DFT results

Compound & Space group & Functional & N(E) within ~0.2 eV of EF [states/eV per atom] \\
\hline
Nb4W3Mo2 & #164 & TM & 0.538 \\